DFT results

harmonic transition-state theory on rev-vdW-DF2 gives *SiH2 → *SiH + *H over Ru(0001) (remark: this method missed its lab check on barriers) a log10 of the site-normalized backward rate constant in s⁻¹ at unit coverages, 300 °C of 11.9. harmonic transition-state theory on RPBE//rev-vdW-DF2 gives the formation of SiH3SiH2* and HBr* from Si2H6* and Br* on Si-terminated MoSi2(10-11) (hexagonal phase) (remark: a bond is so stretched that an adsorbate may be little more than its pieces) a log10 of the site-normalized backward rate constant in s⁻¹ at unit coverages, 300 °C of 3.8. harmonic transition-state theory on rev-vdW-DF2 predicts that the reaction AlH2(N(CH3)3)* → AlH(N(CH3)3)* + H* on Rh(111) (remark: this method missed its lab check on barriers) has a log10 of the site-normalized backward rate constant in s⁻¹ at unit coverages, 300 °C of 12.3. harmonic transition-state theory on RPBE//rev-vdW-DF2 predicts that the reaction Ti(CH3)2Cp2* → Ti(CH3)2(Cp)* + (Cp)* on Si-terminated C54-TiSi2(111) (remark: the surface itself rearranges; a much lower path may exist; DFT didn't follow the whole path) has a log10 of the site-normalized backward rate constant in s⁻¹ at unit coverages, 300 °C of 3.2. harmonic transition-state theory on RPBE//rev-vdW-DF2 gives the reaction MoOI2* → MoOI* + I* on Mo(321) a log10 of the site-normalized backward rate constant in s⁻¹ at unit coverages, 300 °C of 8.5. harmonic transition-state theory on optB88-vdW//rev-vdW-DF2 gives the reaction SiHCH2CHCH2* → SiCH2CHCH2* + H* on Ni/Si-terminated NiSi(111) (remark: the same calculation in rev-vdW-DF2 missed its lab check on barriers; a pose that displaces a surface atom is lower; the saddle is mainly another motion than the bond's breaking) a log10 of the site-normalized backward rate constant in s⁻¹ at unit coverages, 300 °C of 5.1. harmonic transition-state theory on r2SCAN+rVV10//rev-vdW-DF2 predicts that the reaction Mo((CH3)3CNH)((CH3)3CN)(NH)* + H* → Mo((CH3)3CN)(NH)* + (CH3)3CNH2* on Mo/N-terminated β-Mo2N(001) (remark: the same calculation in rev-vdW-DF2 missed its lab check on barriers; the program warned about an electronic state) has a log10 of the site-normalized backward rate constant in s⁻¹ at unit coverages, 300 °C of -1.2. harmonic transition-state theory on r2SCAN+rVV10//rev-vdW-DF2 gives the surface step Al(acac)Cl2(ads) → Al(acac)Cl(ads) + Cl(ads) on CoAl(110) (Al/Co termination) (acac: acetylacetonate) (remark: the same calculation in rev-vdW-DF2 missed its lab check on barriers; the program warned about an electronic state; the saddle has no imaginary mode on a rigid slab; the slab's lower magnetic state isn't used) a log10 of the site-normalized backward rate constant in s⁻¹ at unit coverages, 300 °C of 7.4. harmonic transition-state theory on r2SCAN+rVV10//rev-vdW-DF2 predicts that the reaction Pt(MeCp)(CH3)2* → Pt(CH3)2* + (MeCp)* on Si-terminated PtSi(011) (axes b < a < c) (remark: the same calculation in rev-vdW-DF2 missed its lab check on barriers; a pose with a barely broken bond is lower; the barrier may be far too high, as the path may not begin at the reactant's lowest pose) has a log10 of the site-normalized backward rate constant in s⁻¹ at unit coverages, 300 °C of -0.7. harmonic transition-state theory on r2SCAN+rVV10//rev-vdW-DF2 gives *WOI4 → *WI4 + *O over W(110) (remark: the same calculation in rev-vdW-DF2 missed its lab check on barriers; no saddle, as the path falls straight to the products; a reactant or product has no intact minimum; further bonds break past the saddle) a log10 of the site-normalized backward rate constant in s⁻¹ at unit coverages, 300 °C of 3.8. harmonic transition-state theory on r2SCAN+rVV10//rev-vdW-DF2 gives the reaction CH3O* → HCHO* + H* on Si-terminated TaSi2(10-12) (remark: the same calculation in rev-vdW-DF2 missed its lab check on barriers; the surface itself rearranges) a log10 of the site-normalized backward rate constant in s⁻¹ at unit coverages, 300 °C of 1.0. harmonic transition-state theory on rev-vdW-DF2 predicts that the dissociation step AlH3(N(CH3)3)(ad) → AlH3(ad) + N(CH3)3(ad) on the Ir(111) slab (remark: this method missed its lab check on barriers; a bond is so stretched that an adsorbate may be little more than its pieces; it probably has a faster way to split; only an estimate, as no saddle converged) has a log10 of the site-normalized backward rate constant in s⁻¹ at unit coverages, 300 °C of 1.5.